[r²SCAN] TaB₂ (tantalum diboride) [P6/mmm, no. 191], interstitial carbon, a further low-energy defect structure, 2 B adjacent to the C atom, which lies 1.03 Å from the closest ideal B site (remark: the real crystal is probably full of vacancies, unlike this ideal one): vibrational energy ħω of C in the fixed host (lowest of three modes) = 93 meV, vibrational energy ħω of C in the fixed host (middle of three modes) = 101 meV, vibrational energy ħω of C in the fixed host (highest of three modes) = 118 meV
[r²SCAN] TiSi2 [Cmcm], interstitial C, another low site, C next to 3 Si and 2 Ti, 1.77 Å from the nearest ideal Ti site: vibrational energy ħω of C in the fixed host (lowest of three modes) = 81 meV, vibrational energy ħω of C in the fixed host (middle of three modes) = 83 meV, vibrational energy ħω of C in the fixed host (highest of three modes) = 94 meV